Simulation summary

At the RPBE//rev-vdW-DF2 level, the reaction SiH3Cl* → SiH2Cl* + H* on Ni-terminated δ-Ni2Si(100) (axes b < a < c) precovered with 2.9 PF3 per nm² (cell cross-section 1.05 nm^2) (remark: not checked against measurements; an adsorbed state may be short-lived; it may split as it lands; the layer rearranges into a higher form than its reference, and a lower one may exist) shows a reaction energy (each species adsorbed separately) of -0.14 eV.